{"formula": "monoclinic HfO₂", "sg": "P2₁/c", "case": "Cu-on-Hf substitution, charge state -3", "xc": "r2SCAN", "remark": "such values missed their lab check, which had only other elements; the frozen core may make Hf's shifts 10 to 20% too large", "initial-state Hf 4f binding-energy shift from the perfect crystal (one atom 4.0 Å from the defect's centre) [eV]": -0.88}
{"formula": "RuCp2 adsorbed on hydroxylated anatase TiO2(001), with 4.7 terminal OH per nm²", "case": "molecular adsorption, coverage 0.78 nm⁻²", "xc": "r2SCAN+rVV10", "remark": "not checked against measurements; the real surface's reconstruction is left out", "adsorption energy (negative if bound) [eV]": -0.78}
{"formula": "interstitial N segregated to the (112)[1-10] STGB of C11b-structured MoSi₂", "case": "solute concentration at the boundary of 1 atom/0.82 nm²", "xc": "r2SCAN", "remark": "not checked against measurements", "segregation energy from an interstitial site in bulk MoSi2 (negative if bound) (most stable site) [eV]": -1.57}
{"formula": "Si-N cleavage reaction in silicon nitride wet etching by aqueous NH₂O⁻ (model cluster Si(NHSiH₃)₂F-NHSiH₃)", "case": "with 3 extra explicit water molecules and 1 M etchant, via an associative route", "xc": "r2SCAN-D4/SMD//B3LYP-D4", "remark": "this method missed its lab check; the change with temperature is unreliable; ωB97M-V's Si-N barriers are far below those from measured etch rates", "log10 of the Eyring rate per bond in s⁻¹ (80 °C, 1 mol/L of etchant)": 4.6}
{"formula": "methylated a-SiO₂ representing SiOCH, with surface densities of 2.8 nm⁻² for Si-CH₃ and 1.4 nm⁻² for OH", "case": "C6H6 adsorbed, simulation cell cross-section 1.45 nm²", "xc": "ωB97M-V//r2SCAN+rVV10", "remark": "not checked against measurements; one patch of a glass that a learned potential made; the slab may have a lower form", "molecular adsorption energy (negative if bound) [eV]": -0.65}
{"formula": "an isolated pair of neutral Fe and Nb atoms", "case": "lowest electronic state found, head-on collision, by centre-of-mass energy", "xc": "scalar-relativistic CCSD(T)", "remark": "not checked against measurements", "distance of closest approach (at 100 eV) [Å]": 0.988, "distance of closest approach (at 300 eV) [Å]": 0.793, "distance of closest approach (at 1000 eV) [Å]": 0.594, "distance of closest approach (at 3000 eV) [Å]": 0.4132}
{"formula": "thermal ALD of Ru on Ru(0001) from Ru(CH3)Cp(CO)2, then NH3, then H2", "case": "doses: 10 Pa for 2 s then 100 Pa for 10 s then 100 Pa for 10 s, with 5 s purges", "xc": "a mean-field microkinetic model on rev-vdW-DF2 (worse than guessing on published processes)", "remark": "this model missed its lab check; the model has no sink for the precursor's carbon, so any that stays limits growth; self-limited growth, with solid C favoured; the cycles swing, perhaps falsely, and their mean is taken", "net Ru growth per cycle (400 °C) [atoms/nm²]": 0.92}
{"formula": "In-Ga-O in the amorphous phase (In:Ga at. ratio 1:1)", "case": "Ga atom (bonded to 5 O; 3.00 Å from the defect) at an O vacancy (charge +2; the missing O was bonded to 2 In and 1 Ga; nearest metals In at 2.1 Å, In at 2.7 Å, Ga at 3.0 Å, Ga at 3.1 Å and Ga at 3.2 Å)", "xc": "r2SCAN", "remark": "such values missed their lab check; a learned potential made the glass; includes a lasting rearrangement of the glass", "quadrupole coupling C_Q of ⁷¹Ga [MHz]": 16.1, "field-gradient asymmetry η": 0.34}
{"formula": "elementary step Mo(CO)₃* + * → Mo(CO)₂* + CO* on Mo(321)", "xc": "harmonic transition-state theory on rev-vdW-DF2", "remark": "this method missed its lab check on barriers", "log10 of the forward rate constant in s⁻¹ (200 °C)": 8.6, "log10 of the forward rate constant in s⁻¹ (300 °C)": 9.4, "log10 of the forward rate constant in s⁻¹ (400 °C)": 9.9, "log10 of the backward rate constant in s⁻¹ (300 °C, per site at unit coverages)": 7.0}
{"formula": "alpha-Al2O3", "sg": "R-3c", "case": "vacancy of O next to a vacancy of O, charge +1, spin 1/2, about Ci symmetry, nucleus: O with 4 Al at 1.85 to 2.00 Å, 1.95 Å from the atom with the most spin, mean of 2 alike", "xc": "DD-PBE0 on HSE06 geometries", "isotropic ¹⁷O hyperfine coupling a [MHz]": -22.4, "axial ¹⁷O hyperfine coupling b (A∥ = a + 2b) [MHz]": -3.55, "quadrupole coupling eQVzz/h of ¹⁷O [MHz]": 2.86, "net spin on the atom (in its Voronoi cell) [electrons]": 0.024}
{"formula": "reaction Al(CH3CH(CH2)CH3)2* → Al(CH3CH(CH2)CH3)* + CH3CH(CH2)CH3* on Al-terminated Al3Ti(110)", "xc": "rev-vdW-DF2", "remark": "this method missed its lab check; no saddle was found on the path", "energy of the proposed path's top above the adsorbed reactant [eV]": 0.01}
{"formula": "2H-MoS₂", "case": "interstitial Ru", "xc": "r2SCAN+rVV10 with HSE06 band edges", "remark": "a lower state may be missing; such peaks were too low in GaN", "emission peak if radiative (hole capture at charge -1) [eV]": 0.76}